compound	space group	case	functional	remark	result	observed
3R-MoSSe	-	(0001) biaxial strain, ε = +0.75%	PBEsol on HSE06 bands + SOC	-	electron mobility at 300 K (normal to the strained plane) 1.529 cm²/(V s); hole mobility at 300 K (mean over directions) 225.3 cm²/(V s); hole mobility at 300 K (in the strained plane, on average) 284.3 cm²/(V s); hole mobility at 300 K (normal to the strained plane) 107.5 cm²/(V s)	-
tetragonal ordered In0.5Al0.5P	P-4m2, #115	(110) biaxial strain, ε = +1.5%	PBEsol on HSE06 bands + SOC	doubtful	electron mobility at 300 K (normal to the strained plane) 148.6 cm²/(V s)	In0.5Al0.5P (alloy, F-43m): electron mobility = 400 cm²/(V s) (1e+17 carriers per cm³, 300 K, n-type, Se-doped)